Calculated properties

At the DFT (PBEsol) level, KAl2F7 (space group Cmmm) shows a lowest zone-center optical phonon frequency (negative if imaginary) of -55.51 1/cm, an orientationally averaged electronic relative permittivity εr,∞ of 2.151 and a directionally averaged long-wavelength refractive index of 1.467.